According to r2SCAN, GaSb (gallium(III) antimonide) (No. 216) (uniaxial tension along [111] superimposed on a constant hydrostatic pressure of 8 GPa, other stress components relaxed, stress and strain relative to the hydrostatic state) has a lateral strain ε$_{lat}$ parallel to [1-10] at 1% axial extension of -0.3 %, a lateral strain ε$_{lat}$ parallel to [1-10] at 2.5% axial extension of -0.6 %, a lateral strain ε$_{lat}$ parallel to [1-10] at 5% axial extension of -1.2 %, a lateral strain ε$_{lat}$ parallel to [1-10] at 7.5% axial extension of -1.7 %, a lateral strain ε$_{lat}$ parallel to [1-10] at 10% axial extension of -2.1 % and a lateral strain ε$_{lat}$ parallel to [1-10] at 12.5% axial extension of -2.6 %. At the rev-vdW-DF2 level, a parallel bilayer of MoS2 sliding from AbA BcB to AbA CaC stacking (at -1% biaxial strain, sites lettered from the bottom, anions in capitals) (remark: not checked against measurements) shows a maximum shear stress along the interlayer sliding path of 514 MPa. At the ωB97M-V/SMD//B3LYP-D4 level, the third intermediate in the aqueous cleavage of the Si-N bond of SiF3-NHSi(OH)3 (a cluster model of silicon nitride) by water (3 further explicit waters, in pure water, associative path; at this point: adduct) shows a Wiberg bond index (WBI) for the Si-N bond to the departing group of 0.42, a charge of the central Si in Knizia's intrinsic atomic orbital scheme of 2.02 e, a charge of the departing N atom in the intrinsic atomic orbital basis of -0.98 e and a Si–O Wiberg index for the newly created bond of 0.74. At the DD-PBE0 level, H_i in a-In-Sb-O (In:Sb = 5:1) (mean across sites) (remark: a learned potential made the glass; not checked against measurements; leaves out levels buried in the valence band, so may be too shallow; some of its traps are shallow in r2SCAN, and may ionise in a larger cell) shows an occupied KS defect state energy referenced to the conduction-band minimum in the -1 charge state, as OH beside two trapped electrons of -1.37 eV. At the HISS level, In_Hf near the a-HfO$_2$/a-In$_3$GaZn$_2$O$_8$ interface (in a-HfO$_2$ at 5.6 Å from interface 2, site with 6 bonds to O, E$_F$ set at the a-In$_3$GaZn$_2$O$_8$ valence-band edge, against tetragonal In and hcp Hf phases) (remark: one site in one model; a hybrid's energy for a metal is a doubtful reference; not checked against measurements) shows a formation energy (q = +1) of 6.02 eV, a formation energy (q = 0) of 7.90 eV and a formation energy (q = -1) of 9.53 eV. According to DD-RSH-CAM, C on Al's site in GaAl3P4 (P-43m) (an ordered alloy) (remark: a charge may not be stable; this method missed its lab check) has a (+/0) donor level above the valence band of 1.84 eV, a (+/0) donor level below the conduction band of 0.63 eV, a (0/-) acceptor level above the valence band of 1.94 eV and a (0/-) acceptor level below the conduction band of 0.52 eV. According to RPBE, an O vacancy near the monoclinic-HfO$_2$(001)/amorphous-SiO$_2$ interface (2.2 Å into the amorphous SiO2 from interface 1, total charge 0, reaction: among the atoms of Si-Si + NH3, a step that breaks Si-Si and N-H and forms Hf-O, Hf-N, Hf-O, Si-O and Si-H) (remark: one path at one site in one model; a more direct path may be much lower; not checked against measurements) has a saddle-point energy relative to the neutral site and NH$_3$ at infinite separation of 1.36 eV. At the HSE06 level, one N atom replacing one O atom in amorphous In-Ga-Zn oxide (In:Ga:Zn atomic ratio 2:3:1) (remark: a learned potential made the glass; not checked against measurements, and a related check on crystals missed; a single hole may be bound too weakly) shows a site-to-site standard deviation of the +1/0 thermodynamic transition level of 0.58 eV and a standard deviation across defect sites of the +1/0 thermodynamic transition level measured from the valence band edge of 0.52 eV. According to PBEsol (partly with r2SCAN force constants) + T-matrix and Boltzmann transport, Sb on Te's site in ZnTe (F-43m) (charge -1, no free-carrier scattering, 1e20 defects/cm³) (remark: the same calculation in r2SCAN missed its lab check on dopants that give free carriers; the defect's scattering is probably a little low; the change in the bonds probably reaches beyond the atoms calculated) has a defect contribution to the mean phonon scattering rate at 0.5 THz of 0.0076 ns⁻¹, a defect contribution to the mean phonon scattering rate at 1 THz of 0.47 ns⁻¹, a defect contribution to the mean phonon scattering rate at 1.5 THz of 14 ns⁻¹ and a defect contribution to the mean phonon scattering rate at 2 THz of 6.6 ns⁻¹. At the PBEsol at r2SCAN's lattice level, the hafnium-hydrogen pair (Hf$_{Al}$–H$_{i}$) in rhombohedral perovskite lanthanum aluminium oxide (charge +1, C1 symmetry, local vibrational mode: the highest of 4, an asymmetric La-H-La stretch) (remark: may depend on the cell's size and k-points) shows a harmonic frequency ω of 1126 cm⁻¹. At the r2SCAN ΔSCF on r2SCAN+rVV10 geometries level, an O atom (bonded to C; 3.0 Å above the adsorbate-free surface's top heavy atom; one of 3 alike) of intact adsorbed Mo(CO)6 on HfO$_2$(001) (monoclinic, clean surface) (coverage 0.95 × 10¹⁴ cm⁻²) (remark: its lab check passed, but had no case like this; the surface is metastable, as it has a lower form; a bond of the surface opens) shows an O 1s binding energy (referenced to the vacuum level of the adsorbate-free surface, calibrated to one measured line) of 538.39 eV, an O 1s CLS relative to the substrate component of 2.34 eV, an initial-state part of BE(O 1s) − BE(substrate O 1s) of 1.67 eV and a final-state relaxation term in BE(O 1s) − BE(substrate O 1s) of 0.67 eV. At the r2SCAN on HSE06 geometries level, the hafnium-hydrogen pair (Hf$_{Y}$–H$_{i}$) in C-type yttrium sesquioxide (charge +1, spin 1/2, on the Y site with 6 O at a mean 2.28 Å, about C1 symmetry, nucleus: O with 4 Y at 2.26 to 2.33 Å and 1 H at 2.48 Å, 2.48 Å from the atom with the most spin) (remark: this charge is never the stable one) shows an e²qQ/h for ¹⁷O of -1.17 MHz and an atomic spin population (Voronoi partitioning) of 0.058 electrons. At the one-shot HSE06 on r2SCAN+rVV10 orbitals and geometries level, a free-standing ZrO$_2$ slab (parent phase: polar orthorhombic Pca21, orientation: (001), cation layers: 6) (polar c axis, 1×2 cell, 2 OH⁻ on the P+ face and 2 H⁺ on the P− face, 2 Sm_Zr + 1 V_O per 53 Å² cell, Sm in the outermost cation layer of the P− face) (remark: not checked against measurements; sensitive to the arrangement of H; the k-mesh can miss a band edge; 4f levels left out) shows an IP of the P+ surface of 7.45 eV, a VBM depth below the vacuum level of the negative polar face of 6.61 eV, an E$_{vac}$ − E$_{CBM}$ at the positive polar face of 2.42 eV, an electron affinity of the negative polar surface of 1.58 eV and a calculated E$_g$ (counting any surface states) of 5.03 eV. According to PBEsol, Ti at the fcc Ir Σ9 (114)[1-10] symmetric tilt GB (A = 1.25 nm² per solute) (remark: the same calculation in r2SCAN missed its lab check) has a segregation energy at the most stable site, relative to a substitutional site in bulk Ir (negative = favorable segregation) of -0.44 eV. At the HISS level, a Ga vacancy near the SiO$_2$/GaN(1-100) interface (depth 6.3 Å in GaN from interface 1, 4 N nearest neighbours) (remark: one site in one model; the defect moves or rebonds away from this site; the same calculation in HSE06 missed its lab check) shows an effective correlation energy U_eff at charge state +3 of 1.03 eV. At the transition-state theory on RPBE with rev-vdW-DF2's prefactor level, a single Y adatom on bare tetragonal W2N(001), of the β-Mo2N type (remark: the same calculation in r2SCAN+rVV10 missed its lab check on barriers; the surface is metastable, as it has a lower form) shows a hopping rate per path in the easiest direction at 25 °C of 1.6 s⁻¹, a hopping rate per path in the easiest direction at 100 °C of 410 s⁻¹, a hopping rate per path in the easiest direction at 250 °C of 240000 s⁻¹ and a hopping rate per path in the easiest direction at 400 °C of 8.1e+06 s⁻¹. At the HSE06 on r2SCAN geometries level, a Ga atom (bonded to 4 O; 2.90 Å from the defect) at an O vacancy (charge +2; the missing O was bonded to 1 In and 2 Ga; nearest metals Ga at 2.0 Å, Ga at 2.3 Å, In at 2.5 Å, Ga at 2.9 Å and Ga at 3.1 Å) in amorphous In-Ga oxide (In:Ga = 1:2) (remark: such values missed their lab check; a learned potential made the glass) shows a gallium-71 quadrupolar coupling C_Q of 14.8 MHz. At the rev-vdW-DF2 level, the band of the C-C stretch of CH bonded to two C and Ru (one mode per cell) at the reacting site after the step O-H* + RuCp2 → O-Ru(C5H5)* + CpH on hydroxylated α-Al$_2$O$_3$(0001) surface with 15.3 bridging OH groups per nm² (computational cell 1.4 nm² in area) (remark: not checked against measurements; the product may have lower forms) shows an IR band intensity per simulation cell (electric field along the surface normal) of 20 km/mol. According to optB88-vdW//rev-vdW-DF2, the splitting of surface-bound SiH$_2$Cl$_2$ into adsorbed SiH$_2$Cl and one chlorine adatom on the silicon-terminated (111) face of CoSi$_2$ precovered with 5.4 cobalt atoms per square nanometer (slab area 1.12 × 10⁻¹⁴ cm² per cell) (remark: the same calculation in rev-vdW-DF2 missed its lab check on clean surfaces' barriers; an adsorbed state may be short-lived; it may split as it lands; the barrier may be far too high, as the path may not begin at the reactant's lowest pose; the program warned about an electronic state) has an E$_a$ from the adsorbed reactant of 1.70 eV. According to r2SCAN+rVV10, the reaction AlBr2* + F* + HBr(g) → AlBr3* + HF(g) at a top Al atom (originally bonded to 6 F) on α-AlF$_3$(01-12) at the hexacoordinated surface site (periodic surface cell, 1.92 nm² in area) (remark: not checked against measurements; a state may be metastable) has a ligand uptake energy (negative = exothermic) of 1.90 eV. According to HSE06, iridium at the indium position in wurtzite indium mononitride (chemical potentials referenced to the elemental phases) (remark: an unsure finite-size correction; a hybrid suits this metal reservoir poorly; not checked against measurements) has a defect formation energy with E$_F$ halfway between the VBM and CBM of 1.68 eV, a stable charge state q at midgap E$_F$ of 2 e and an energy of formation for net charge +2 with the electron chemical potential at the VBM of 1.00 eV. At the PBEsol level, polar o-HfO$_2$ with 6.25% of the cations replaced by Ba and 3.12% of the O sites left vacant as compensation ((111) film, -2% biaxial strain, Hf$_{30}$Ba$_2$O$_{62}$ SQS cell, homogeneous polarization switching via Pbcm with O crossing the cation planes) (remark: the same calculation in r2SCAN+rVV10 missed its lab check; real films switch at far lower fields) shows an intrinsic coercive field for forward switching, from the steepest slope of the energy path of 16.2 MV/cm and an intrinsic coercive field from the maximum slope of the switching path, backward of 19.4 MV/cm. According to r2SCAN on HSE06 geometries, Mn on Si's site in zinc-blende SiGe (F-43m) (an ordered alloy, charge 0, spin 3/2, about C3v symmetry) (remark: may be spin-contaminated; sensitive to the k-mesh) has a combined contribution of all germanium atoms to the net spin magnetisation of -0.80 electrons, a combined contribution of all manganese atoms to the net spin magnetisation of 4.07 electrons and a combined contribution of all silicon atoms to the net spin magnetisation of -0.27 electrons. At the optB88-vdW on rev-vdW-DF2 geometries level, an ordered monolayer of the phosphonic acid C8H19O3P (R-PO(OH)2 → RPO3H* + H*, R = octyl, H* on a surface anion) on bare GaN(10-10) (remark: this kind of calculation missed its lab check; at one density or more, protons moved, so the layer isn't quite the equation's product) shows a grafting density σ with minimum energy per molecule (σ = 2.43, 3.04 or 4.06) of 3.04 molecules/nm². According to r2SCAN, the hcp Ru(0001) / 4 atomic planes of bcc Nb(110) / hcp Ru(0001) junction (listed from the bottom up, matched at 11:9:11 surface cells, strained by up to 0.2%, each crystal's close-packed rows turned from the last one's by 5° then 5°) (remark: an idealized interface) has a Nb–Ru interlayer distance (Ru on top) of 2.30 Å and a minimum Nb–Ru distance between the Nb and the top Ru of 2.55 Å. According to HSE06 (relaxed in HSE06), one Cl atom replacing one O atom in amorphous In-Ga-Zn oxide (In:Ga:Zn atomic ratio 5:1:6) (E$_F$ = E$_{CBM}$, μ referenced to ½Cl$_2$ and ½O$_2$) (remark: a learned potential made the glass; not checked against measurements; the sites that gave a value needn't be typical; some sites trap no further electrons; some of its traps are shallow in r2SCAN, and may ionise in a larger cell) has a standard deviation of the defect formation energy across sites (q = -1) of 0.41 eV. At the transition-state theory with Eckart tunneling on ωB97M-V//ωB97X-D3(BJ) level, the gas-phase reaction GeCl$_2$(NH$_2$)$_2$ + NH$_3$ → GeCl(NH$_2$)$_3$ + HCl (remark: this method missed its lab check on rates) shows a log10(k$_∞$/k$_{coll}$) at 100 °C of -8.5, a log10(k$_∞$/k$_{coll}$) at 200 °C of -7.7, a log10(k$_∞$/k$_{coll}$) at 300 °C of -7.2 and a log10(k$_∞$/k$_{coll}$) at 400 °C of -6.8. At the PBEsol level, the band of the C-H stretch of CH bonded to two C and Hf (10 modes per cell) at the reacting site before the step O-Hf(C5H5)2Cl* + H2O → O-Hf(C5H5)2(OH)* + HCl (earlier: HfCp2Cl2 binds at O-H and loses Cl as HCl) on (101)-oriented alpha-cristobalite SiO$_2$ with 4.9 Q3 Si-OH surface sites per nm² (computational cell 1.6 nm² in area) (remark: such values missed their lab check in r2SCAN+rVV10) shows a harmonic band position averaged over modes with intensities as weights of 3138 cm⁻¹. At the rev-vdW-DF2 level, the reaction SiCl2F* → SiCl2* + F* on Si-terminated ZrSi2(021) (axes c < a < b) (remark: not checked against measurements) shows a reaction energy at infinite separation of the adsorbed species of -0.11 eV. According to r2SCAN+rVV10, an SnS-type monolayer of Ge$_2$SSe (Ge and S above, Ge and Se below) (fixed-cell uniform switching path, s the path length in the coordinates of every atom) (remark: not checked against measurements; the gap closes away from the polar form, so it's sensitive to the k-mesh) has a relative energy at path length s = 0.23 Å (initial state taken as zero) of 136.9 meV per 4-atom cell, a relative energy at path length s = 0.44 Å (initial state taken as zero) of 386.2 meV per 4-atom cell, a relative energy at path length s = 0.71 Å (initial state taken as zero) of 328.0 meV per 4-atom cell, a relative energy at path length s = 0.9 Å (initial state taken as zero) of 307.0 meV per 4-atom cell, a relative energy at path length s = 1.12 Å (initial state taken as zero) of 480.5 meV per 4-atom cell and a relative energy at path length s = 1.35 Å (initial state taken as zero) of 594.6 meV per 4-atom cell. At the RPBE//r2SCAN+rVV10 level, the reaction Cu* + H(Me2amd)(g) → Cu vacancy holding 1 H + Cu(Me2amd)(g) (Me2amd = N,N'-dimethylacetamidinate) at a top Cu atom (originally bonded to 1 O) on (111)-oriented Cu$_2$O with a clean surface (periodic surface cell, 1.24 nm² in area) (remark: r2SCAN+rVV10 missed its lab check on which materials etch; its electronic state is in doubt) shows a ΔE$_{rxn}$ per atom removed (overall reaction) of 1.78 eV. According to r2SCAN, an O atom (bonded to 2 In, 1 Ga and 1 Zn; 2.72 Å from the defect) at an O vacancy holding one H (charge -1; as H on metal; the missing O was bonded to 2 In and 2 Zn; nearest metals In at 2.2 Å, In at 2.3 Å, Zn at 2.4 Å, Ga at 2.9 Å and Zn at 3.0 Å) in amorphous oxide with a metal composition of In:Ga:Zn = 2:1:3 (remark: such values missed their lab check; a learned potential made the glass; it may ionize in a larger cell; metals trap two of the electrons, and in HSE06 such forms are almost never as stable as charge +1) has a C_Q(¹⁷O) of -2.82 MHz and an electric-field-gradient (EFG) asymmetry η of 0.17.